First-principles data

Compound & Space group & System & Theory & Remark & Result & observed \\
\hline
Na2WO4 & Fd-3m & - & PBE & - & lattice constant a 9.232 Å; density 4.961 g/cm³; mean distance to the nearest neighbour 1.977 Å & a = 9.13 Å (spinel, 298 K) \\
Na3VO4 (trisodium vanadate) & #121 & - & PBE & without LO-TO splitting & highest zone-center phonon 803 cm⁻¹ & - \\
MnCo2Ga & Fm-3m & on the lattice of MnCo2Sb & PBEsol & - & density of states within about 0.2 eV of the Fermi level 0.811 states/eV per atom; mean Fermi velocity 1.861 10⁵ m/s; spin polarisation near the Fermi level 36.82 %; shear modulus (Hill average) 56.83 GPa; Young's modulus (Hill average) 140.5 GPa; elastic constant C11 125.3 GPa & - \\
ordered Ba0.5Sr0.5H2 & #123 & - & PBE & - & calculated smallest direct gap 1.101 eV & - \\